Calculated properties

ZnSe2O5 (Pbcn), temperature: 300, carriers: holes, doping: 19 | DFT (r2SCAN) | AMSET peak σS² along the most favorable axis divided by σS² along the least favorable axis at equal p-type doping and 300 K: 4.1 | ZT_max (p-type, T = 300 K, κph assumed): 0.15 | deformation potential E_def of the valence band: 1.4 eV | optical dielectric constant (AMSET input): 3.9